Calculated properties

compound, space group, method, result
ordered ZnGa4.5Al0.5, "P4/mmm, tetragonal", r2SCAN, mean Bader charge (Zn) -0.01 e; mean Bader charge (Ga) -0.07 e; mean Bader charge (Al) 0.66 e
PtIrS4, "C2/m, monoclinic", r²SCAN+rVV10, volume 17.4 Å³ per atom
CaAg4Al8Si, "P4mm, tetragonal", r2SCAN, interband ε2 (3 eV) 21; interband ε2 (5 eV) 4.6
Te2Se, "P63mc, hexagonal", r²SCAN+rVV10, shear modulus 14.1 GPa; Young's modulus 36.3 GPa; Poisson ratio 0.28; density 6.07 g/cm³; hydrostatic bulk modulus 25.5 GPa; universal anisotropy index 1.2
YSc3Al4, Pmma, r2SCAN, resistivity times mean free path along worst axis 24.7 ×10⁻¹⁶ Ω m²
BaYPd10, "Pmmm, orthorhombic", r2SCAN, "electrons per atom (filled shells, Ba 5p) 6.0; band centre from the Fermi level (filled shells, Ba 5p) -12.76 eV; electrons per atom (filled shells, Y 4d) 1.7; band centre from the Fermi level (filled shells, Y 4d) -2.64 eV; electrons per atom (filled shells, Pd 4d) 9.3; band centre from the Fermi level (filled shells, Pd 4d) -2.53 eV"
C14H24Cl2N4O10, P-1, r²SCAN+rVV10, electron density of states mass 12 m_e; effective density of conduction states at 300 K 1e+21 per cm³; distance to the next conduction band 0.00 eV; hole mass 45 m_e; hole density of states mass 14 m_e; effective density of valence states at 300 K 1.3e+21 per cm³
CuAlGeTe4, "I-4, tetragonal", r²SCAN+rVV10, mean electron mass 0.43 electron masses